Crystal & Symmetry & Method & Result \\
\hline
SrCa2Ga4 & Immm & r2SCAN & softest optical mode frequency at q = 0 (negative if unstable) 70.53 1/cm \\
Na$_{7}$SbO$_{6}$ & #146 & r2SCAN & softest optical mode frequency at q = 0 (negative if unstable) 75.37 1/cm; average high-frequency dielectric constant 2.898; direction-averaged n(0) 1.702; extraordinary minus ordinary refractive index -0.011 \\